compound, space group, case, theory, remark, result
SrMgCu2Zn2, "P-3m1, No. 164", -, DFT-PBEsol, -, bulk modulus 58 GPa
MnPtSeS3, Pm, -, DFT-HSE06, not the ground state, net moment 0.50 μB/atom
L12 Pt3Ag, Pm-3m, "(311) surface, 3.6 Å film", EAM (force field), -, surface energy 2.40 J/m2
In3Te4, "R-3m, No. 166", "Pb_{In} center (site 1 of 2), 1 in 12", DFT (LDA), doubtful: it includes the strain energy of another functional's geometry, substitution energy 0.18 eV